{"compound": "a free-standing (01-12) film of 8 cation layers cut from α (corundum, R-3c) Al2O3", "system": "indexed on a 4.8 × 4.8 × 13.0 Å cell, 2×2 cell, bare, doped with 1 La for Al per 97 Å² cell, dopants in the middle layers", "method": "r2SCAN on r2SCAN+rVV10 geometries", "remark": "not checked against measurements", "solution energy (taking up hexagonal La2O3 and giving off corundum) [eV per La]": 4.353, "size of the change in the vacuum-level discontinuity caused by doping [eV]": 0.30}
{"compound": "a single Mo adatom on Cu(110) under 3% of biaxial compression", "method": "r2SCAN+rVV10", "remark": "the adatom is metastable, as it's lower once it enters or rearranges the surface; the adatom is partly embedded, or the surface buckles under it", "adatom–surface-atom exchange energy [eV]": -0.209}
{"compound": "cubic gallium monoarsenide", "space_group": "F4̄3m, #216", "system": "Fe_Ga at the Ga core of the perfect 60° dislocation, Burgers vector 1/2⟨110⟩, line along ⟨110⟩, glide plane (111), core structure: glide set, with a 5/7 ring and a single period, one defect per 16.0 Å of line", "method": "HSE06 on r2SCAN geometries", "remark": "not checked against measurements; includes the potential of a charged line, which depends on the cell", "+1/-1 charge-state transition energy at the dislocation core, referenced to the bulk valence band edge [eV]": 0.27}
{"compound": "single O vacancy near where Al₂O₃ meets the Ga-terminated (001) face of GaAs", "system": "5.9 Å into the amorphous Al2O3 from interface 2, the lower cation-terminated (001) face of GaAs against Al2O3, at a site bonded to 3 Al", "method": "HSE06 hybrid DFT", "remark": "one site in one model; one charge is only metastable; includes a wider rearrangement of the stack; a lower structure may be missing; this method missed its lab check", "trap energy ET − EV for the +2/+1 transition, with respect to the GaAs valence band [eV]": 2.28, "(+2/+1) charge transition level below the CBM of GaAs [eV]": -1.03, "(+2/+1) charge transition level above the a-Al₂O₃ VBM [eV]": 5.01, "EC − Et (+2/+1, a-Al₂O₃) [eV]": 0.43}
{"compound": "HF on the (111) surface of rhodium precovered with 11.9 fluorine atoms per nm²", "system": "A = 1.01 nm²", "method": "RPBE//rev-vdW-DF2", "remark": "the same calculation in rev-vdW-DF2 missed its lab check on clean surfaces; an adsorbed state may be short-lived; it binds differently on the clean surface", "weakening of adsorption relative to the clean surface (positive if weaker) [eV]": -0.03}
{"compound": "otherwise clean Si0.5Ge0.5(001)-2×1, strained to the lattice of Si (−2.0%)", "system": "reaction BCl* → B* + Cl* (decomposition of an adsorbed fragment; the group's Cl moves to a surface Ge atom that is bonded to its site) bridging neighbouring atoms of two dimers in one row (Si and Si), 2.36 nm² cell", "method": "RPBE//r2SCAN+rVV10", "remark": "r2SCAN+rVV10 missed its lab check on barriers; a state with two lone dangling bonds may have a lower, spin-polarized form; one random arrangement of the alloy; the reference surface relaxed to a lower form", "reaction barrier [eV]": 1.29, "backward reaction barrier [eV]": 0.92}
{"compound": "non-crystalline In–Ga–Zn oxide with [In]:[Ga]:[Zn] = 2:1:1", "system": "O atom (neighbours Zn at 1.83 Å (which has 3 O), Zn at 1.95 Å (5 O), Zn at 1.97 Å (4 O); 2.78 Å from the defect) at interstitial H (charge -1; as H on metal; nearest metals In at 1.8 Å, In at 2.7 Å, Zn at 2.8 Å, Zn at 2.9 Å and Zn at 3.5 Å)", "method": "HSE06 ΔSCF on r2SCAN geometries", "remark": "not checked against measurements; a learned potential made the glass; usually not the lowest form at this charge; without the cell's charged background, about 0.2 eV higher per unit of positive charge", "EB(O 1s) − ⟨EB(O 1s, defect-free film)⟩ [eV]": -0.72}
{"compound": "clean Ge(001)-2×1", "system": "reaction AsH2C(CH3)3(g) → AsHC(CH3)3* + H* (dissociative adsorption; AsHC(CH3)3 goes to the Ge atom and H to the Sn atom) at the two atoms of one dimer (bare Ge and bare Sn), 2.56 nm² cell", "method": "transition-state theory on rev-vdW-DF2//r2SCAN+rVV10", "remark": "r2SCAN+rVV10 missed its lab check on barriers", "base-10 logarithm of the rate constant (s⁻¹) at 300 °C, with the adsorbed state as the initial state": 5.4, "base-10 logarithm of the rate constant (s⁻¹) at 400 °C, with the adsorbed state as the initial state": 6.5, "base-10 logarithm of the rate constant (s⁻¹) at 500 °C, with the adsorbed state as the initial state": 7.3}
{"compound": "non-crystalline In–Ga–Zn oxide with [In]:[Ga]:[Zn] = 10:1:1", "system": "In atom (bonded to 6 O; 3.89 Å from the defect) at an O vacancy holding one H (charge +1; as H on metal; the missing O was bonded to 2 In and 1 Ga; nearest metals Ga at 2.0 Å, In at 2.3 Å, In at 2.7 Å, Zn at 3.7 Å and Ga at 3.8 Å)", "method": "HSE06 on r2SCAN geometries", "remark": "such values missed their lab check, which had only other elements; a learned potential made the glass", "¹¹⁵In nuclear quadrupole coupling constant (C_Q) [MHz]": 106}
{"compound": "a Ga vacancy with added H near the interface of Al2O3 on As-terminated In0.5Ga0.5As(001)", "system": "5.4 Å into the In0.5Ga0.5As from interface 1, the upper As-terminated (001) face of In0.5Ga0.5As against Al2O3", "method": "TASK", "remark": "one site in one model; a metastable level in HSE06; the same calculation in HSE06 missed its lab check", "trap energy ET − EV for the -1/-2 transition, with respect to the In₀.₅Ga₀.₅As valence band [eV]": 0.18}
{"compound": "reaction SiCH3* → CH3* + Si* on Ni-terminated δ-Ni2Si(100) (axes b < a < c) precovered with 13.4 Si per nm²", "system": "A = 1.05 nm²", "method": "rev-vdW-DF2", "remark": "this method missed its lab check on clean surfaces' barriers; the surface itself rearranges", "activation barrier relative to the adsorbed reactant [eV]": 1.46, "reverse barrier referenced to the products adsorbed separately [eV]": 1.95, "change in apparent activation energy relative to the clean surface, both measured from the gas phase [eV]": 1.08}
{"compound": "non-crystalline In–Ga–Zn oxide with [In]:[Ga]:[Zn] = 1:2:1", "system": "In atom (bonded to 6 O at 2.11 to 2.32 Å), sample 6, generated by quenching, no defect introduced", "method": "r2SCAN meta-GGA", "remark": "such values missed their lab check, which had only other elements; a learned potential made the glass", "¹¹⁵In nuclear quadrupole coupling constant (C_Q) [MHz]": -212, "ηQ": 0.86}
{"compound": "N solute at the CSL-matched Cu(111)‖Mo(110) interface", "system": "solute coverage 1 atom per 1.11 nm², 10:8 coincidence cell, 5.3° rotation, Mo strained 0.3% and -1.7%", "method": "r2SCAN meta-GGA", "remark": "not checked against measurements; an idealized interface, with no sites tried inside the Mo; the conductor would break within itself first", "free-surface segregation energy from an interstitial site in bulk Cu (negative if bound), solute on the Cu fracture surface [eV]": -0.68}
{"compound": "bare Pd(111)", "system": "O atom (in OH; bonded to H, and to 2 Pd of the surface; donating an H bond to O) of reacted H2O2 (split into 2 × OH (on Pd)), coverage 0.95 per nm²", "method": "r2SCAN on r2SCAN+rVV10 geometries", "remark": "other products may be lower", "initial-state Bader charge of O (no core hole) [e]": -1.01, "Bader charge of O with the core hole (hole charge included) [e]": -0.79, "Bader electrons gained by the adsorbate upon core-hole creation (overestimates the charge transfer)": 0.69}
{"compound": "CH₃CCHC(CH₃)O* → CH₃C(O)CHCCH₂* + H* on Al/Ru-terminated RuAl(110)", "method": "r2SCAN+rVV10//rev-vdW-DF2", "remark": "the same calculation in rev-vdW-DF2 missed its lab check; the slab's lower magnetic state isn't used", "activation barrier relative to the adsorbed reactant [eV]": 0.26}
{"compound": "(Mg, Ti) co-doped layered hexagonal AlN with 8.33% Mg and 8.33% Ti on the cation sites, layers held flat", "system": "in-plane lattice fixed to that of wurtzite (0001) at +3% biaxial strain, one Al₄₀Mg₄Ti₄N₄₈ special quasirandom structure", "method": "HSE06 on r2SCAN+rVV10 geometries", "remark": "this method missed its lab check", "calculated band-gap energy (counting any defect levels) [eV]": 2.3}
{"compound": "(101)-oriented alpha-cristobalite SiO₂ with a silanol number of 4.9 OH/nm2 (all single silanols)", "system": "reaction Zr-O-H* + SiH3(NiPr2) → Zr-O-SiH3* + HNiPr2 (next cycle's ligand exchange; following O-H* + ZrCl4 → O-ZrCl3* + HCl and then O-ZrCl3* + H2O → O-ZrCl2(OH)* + HCl and then O-ZrCl2(OH)* + H2O → O-ZrCl(OH)2* + HCl and then O-ZrCl(OH)2* + H2O → O-Zr(OH)3* + HCl; the grafted Zr is bonded to one O and one OH of the surface), simulation cell of area 1.63 nm²", "method": "r2SCAN+rVV10", "remark": "this method missed its lab check on barriers; a higher saddle may lie on the way; the by-product is still bonded", "reverse barrier height measured from the adsorbed product state [eV]": 0.56, "overall energy barrier including desorption (largest rise from any state to a subsequent one) [eV]": 0.70}
{"compound": "bare Pt(111)", "system": "surface Pt atom (bonded to 9 Pt, and to Si of the adsorbate; 0.1 Å above the adsorbate-free surface's top heavy atom) beside reacted Si2H6 (split into 2 × SiH (on Pt) and 4 × H (on Pt)), coverage 0.94 per nm²", "method": "RPBE ΔSCF on r2SCAN+rVV10 geometries", "remark": "its lab check passed, but had no case like this; other products may be lower", "binding energy of the Pt 4f7/2 photoemission line (zero at the Fermi level, calibrated using one measured line) [eV]": 71.42, "platinum 4f7/2 core-electron binding energy shift (ΔCEBE) from the same level in the substrate [eV]": 0.36}
{"compound": "non-crystalline In-Ga oxide of metal composition In:Ga = 2:1", "system": "O atom (bonded to 3 In; 2.99 Å from the defect) at an O vacancy holding one H (charge -1; as H on metal; the missing O was bonded to 2 In and 1 Ga; nearest metals In at 1.9 Å, In at 2.0 Å, Ga at 2.8 Å, In at 3.4 Å and In at 3.4 Å)", "method": "r2SCAN meta-GGA", "remark": "such values missed their lab check; a learned potential made the glass; it may ionize in a larger cell; metals trap two of the electrons, and in HSE06 such forms are almost never as stable as charge +1; includes a lasting rearrangement of the glass", "¹⁷O QCC (C_Q) [MHz]": 2.18, "ηQ": 0.79}
{"compound": "5-atom gold nucleus on the clean InP(110) surface", "system": "no chemical reaction with the support", "method": "r2SCAN+rVV10", "remark": "this method missed its lab check; may include a change of the surface itself; rests on an intact structure that is metastable against reacting with the surface; the flat form isn't level", "E(heaped or upright) − E(flat-lying) [eV]": 0.74}
{"compound": "non-crystalline Ga-Zn oxide of metal composition Ga:Zn = 2:1", "system": "O atom (neighbours Ga at 1.80 Å (which has 4 O), Ga at 1.81 Å (4 O), Zn at 2.01 Å (4 O)), pristine structure from quench run 3, 1 eV line broadening, absolute energy scale set by the measured peak of ZnO", "method": "r2SCAN with a full core hole", "remark": "such values missed their lab check; a learned potential made the glass", "O K-edge absorption onset at a cross section of 0.25 Mb [eV]": 532.86, "centre of gravity of the oxygen K-edge X-ray absorption spectrum over 528–548 eV [eV]": 538.94, "X-ray absorption peak energy Ep (O K edge, 1st of 3 peaks) [eV]": 535.2, "hν at the 2nd of 3 O K-edge absorption maxima [eV]": 537.6, "hν at O K-edge XAS peak 3 of 3 [eV]": 544.3}
{"compound": "rutile TiO2", "space_group": "P42/mnm", "system": "Ag on Ti's site, charge -2, spin 1/2, about C2h symmetry, nucleus: Ti with 6 O at 1.85 to 2.00 Å, 3.58 Å from the atom with the most spin, mean of 4 alike", "method": "PBEsol on HSE06 geometries", "Voronoi spin population of the atom [electrons]": 0.009}
{"compound": "trigonal yttrium oxide fluoride", "system": "Cr-on-Y substitution", "method": "HSE06 hybrid DFT", "remark": "a charge may not be stable; the carriers may be the host's own; this method missed its lab check", "lowest stable charge state q [e]": -3}
{"compound": "AlAs", "space_group": "F-43m", "system": "As on Al's site at the Al core of the 30° Shockley partial, Burgers vector 1/6⟨112⟩, line along ⟨110⟩, glide plane (111), core structure: glide set, with its core atoms paired along the line, one defect per 16.1 Å of line", "method": "r2SCAN meta-GGA", "remark": "not checked against measurements", "(+2/+1) transition level above the bulk valence band maximum for the defect in bulk material [eV]": 0.39, "(+1/0) transition level above the bulk valence band maximum for the defect in bulk material [eV]": 0.87}
{"compound": "luzonite Ga₀.₇₅Al₀.₂₅As", "system": "Sn-on-Ga substitution, alloy with an ordered atomic arrangement", "method": "HSE06 + a hydrogenic model with r2SCAN's band mass", "remark": "this method missed its lab check", "(+1/0) CTL above the VBM [eV]": 1.67, "(+1/0) CTL below the CBM [eV]": 0.00}
{"compound": "H/Ge(110) at a coverage of one H on every top-layer Ge atom", "system": "etch step (*Ge)(*GeH)GeF2 + HF(g) + HF(g) → (*GeH)GeF3 + *GeH + HF(g) (HF breaking the Ge-Ge back bond, with a second HF as the proton's relay; once the site has reacted with 1 HF), in-plane cell area of 1.36 nm²", "method": "transition-state theory on r2SCAN+rVV10", "remark": "this method missed its lab check on barriers; a higher saddle may lie on the way; the relay never takes the proton", "log10 of the forward rate constant (s⁻¹) at 25 °C, starting from the adsorbed reactant": -13.8, "log10 of the forward rate constant (s⁻¹) at 250 °C, starting from the adsorbed reactant": -2.5, "log10 of the forward rate constant (s⁻¹) at 600 °C, starting from the adsorbed reactant": 3.6}
{"compound": "gaseous Ni(CO)2(NCMe)", "system": "name: (acetonitrile)dicarbonylnickel", "method": "PBE0-D3(BJ)//ωB97X-D3(BJ)", "remark": "not checked against measurements; the double hybrid and the other functionals disagree", "vertical ionization energy [eV]": 8.05, "adiabatic IE with rearrangement upon ionization [eV]": 6.47}
{"compound": "bixbyite scandium sesquioxide", "system": "Mo interstitial, μi = μi(pure element) for every species", "method": "HSE06 hybrid DFT", "remark": "a lower state may be missing; a hybrid suits this metal reservoir poorly; not checked against measurements", "energy of formation for net charge +1 with the electron chemical potential at the VBM [eV]": 0.95, "energy of formation for net charge 0 with the electron chemical potential at the VBM [eV]": 5.27}
{"compound": "amorphous InGaZnO4 of low density (4.75 g/cm³)", "system": "Zn atom (bonded to 3 O; 2.50 Å from the defect) at two interstitial H from a split H2 (charge 0; as one H on metal and a hydroxyl; the metals nearest to either H are Zn at 1.6 Å, Ga at 2.5 Å, Zn at 2.5 Å, Ga at 3.2 Å and In at 3.7 Å)", "method": "LAK on r2SCAN geometries", "remark": "such values missed their lab check; a learned potential made the glass", "⁶⁷Zn quadrupolar coupling constant C_Q [MHz]": 55.4}
{"compound": "bare CoSi2(111), ending in a Si-Co-Si trilayer", "system": "ordered monolayer of the thiol C10H5F17S (R-SH → RS* + ½ H2, R = 1H,1H,2H,2H-perfluorodecyl), 2.73 molecules/nm², 1 per cell", "method": "BEEF-vdW on rev-vdW-DF2 geometries", "remark": "not checked against measurements", "ΔE_rxn per molecule (vs uncoated surface + gas, negative if favourable) [eV]": -2.02, "WF of the uncoated surface [eV]": 5.36}
{"compound": "m-Hf₀.₅Zr₀.₅O₂ (001) slab in vacuum (P21/c, 6 cation layers)", "system": "Hf and Zr alternating by plane, 2×1 in-plane cell, bare surfaces, substitutional Dy on Hf (2) and O vacancies (1) per 53 Å² cell, dopants in the subsurface cation layer at the face with the lower undoped vacuum level", "method": "r2SCAN+rVV10", "remark": "not checked against measurements", "average bond-vector distortion on doping, cation layer 1 counted from the higher-vacuum-level face of the undoped film [Å]": 0.04, "average bond-vector distortion on doping, cation layer 2 counted from the higher-vacuum-level face of the undoped film [Å]": 0.05, "average bond-vector distortion on doping, cation layer 3 counted from the higher-vacuum-level face of the undoped film [Å]": 0.09, "average bond-vector distortion on doping, cation layer 4 counted from the higher-vacuum-level face of the undoped film [Å]": 0.20, "average bond-vector distortion on doping, cation layer 5 counted from the higher-vacuum-level face of the undoped film [Å]": 0.60, "average bond-vector distortion on doping, cation layer 6 counted from the higher-vacuum-level face of the undoped film [Å]": 0.78}
{"compound": "SiCl on the Si-terminated (110) surface of Mo₃Si precovered with 14.8 F/nm²", "system": "A = 1.35 nm²", "method": "r2SCAN+rVV10//rev-vdW-DF2", "remark": "the same calculation in rev-vdW-DF2 missed its lab check on clean surfaces; the surface itself rearranges; the layer rearranges into a higher form than its reference, and a lower one may exist; the layer has a lower arrangement that the search missed; may include a further rebuilding of the surface; the clean surface was searched harder than the layer", "weakening of adsorption relative to the clean surface (positive if weaker) [eV]": 0.85}